Simulation summary

Nb₁₄PtRu (Cmmm, orthorhombic) by r2SCAN meta-GGA → CIELAB lightness 84, a* 0.00, b* coordinate in CIELAB colour space 5, CIELAB chroma C* 5
Zr3NiGe3 (C2/m) by r2SCAN meta-GGA → CIELAB lightness 75, a* 1, b* coordinate in CIELAB colour space 3, CIELAB chroma C* 3
Au₃Ca₂Ga₄Ir (P4̄m2, tetragonal) by r2SCAN meta-GGA → CIELAB lightness 84, a* -2, b* coordinate in CIELAB colour space 9, CIELAB chroma C* 9
GaTi₂ (P6₃/mmc, hexagonal) by r2SCAN meta-GGA → CIELAB lightness 78, a* 2, b* coordinate in CIELAB colour space 2, CIELAB chroma C* 3
Ba₄N₁₂Te (R3̄, rhombohedral) by r2SCAN meta-GGA → CIELAB lightness 56, a* -2, b* coordinate in CIELAB colour space 20, CIELAB chroma C* 20
ordered Zr₃In₀.₅Al₀.₅ (Pm3̄, cubic) by r2SCAN meta-GGA → CIELAB lightness 82, a* 2, b* coordinate in CIELAB colour space -1, CIELAB chroma C* 2
BrCl₄NSc₄ (C2/m, monoclinic) by r2SCAN meta-GGA → CIELAB lightness 69, a* -14, b* coordinate in CIELAB colour space 13, CIELAB chroma C* 19
Ir₂Sr (Fd3̄m, cubic) by r2SCAN meta-GGA → CIELAB lightness 88, a* -3, b* coordinate in CIELAB colour space 5, CIELAB chroma C* 6